* TiCu5 in F-43m: DFT (PBEsol) mean atomic volume 12.3 Å³/atom
* ScInAl2N4 in P-4m2: DFT (PBEsol) Debye temperature from elastic constants 558.5 K
* BaTaO3 in P4/mmm: r2SCAN meta-GGA DOS within ~0.4 eV of E$_F$ 0.236 states/eV per atom
* TaRuCoZn in No. 216: HSE06 hybrid DFT (remark: doubtful) calculated direct band gap 0.244 eV
* Ag2GaAlO4 in P-6m2: PET-OMAD-S+D3(BJ) (machine-learned potential) lowest Γ-point phonon frequency excluding acoustic modes (imaginary reported as negative) 19.07 1/cm, average lattice thermal conductivity at 300 K 27.25 W m⁻¹ K⁻¹, in-plane (⊥ c) lattice thermal conductivity at 300 K 30.01 W m⁻¹ K⁻¹, c-axis phonon thermal conductivity κ$_{ph}$ at T = 300 K 21.72 W m⁻¹ K⁻¹, direction-averaged lattice contribution to the thermal conductivity at 300 K with every element isotopically pure 27.61 W m⁻¹ K⁻¹
* ZrTe$_2$ in No. 166: rVV10 (remark: without LO-TO splitting) top zone-centre optical mode 200 1/cm
* ScRhIr$_2$ in No. 123: DFT-LDA formation energy per atom -0.63 eV/atom
* Ca$_3$PBr$_3$ in No. 221, uniaxial strain ∥ [001]: -1.5%, transverse dimensions constant: DFT (PBEsol) static ε$_r$ 11.3